First-principles data

Tl2NiI2Cl2 (Fmmm) by r²SCAN+U+rVV10 shifted to the HSE06 gap -> real part of the refractive index for E ∥ a at 589 nm 2.22, refractive index n_b at 589 nm 2.65, real part of the refractive index for E ∥ c at 589 nm 2.40